Simulation summary

Within WC, Cu3Au-type Ni3Pt (under biaxial strain of +1% in the (111) plane) is found to have a magnetization M of 0.59 μB/atom. In experiments on unstrained Ni3Pt (Cu3Au type (L1_2), ordered, Pm-3m), the saturation moment per atom is 0.38 μB (annealed, ordered; extrapolated to 0 K).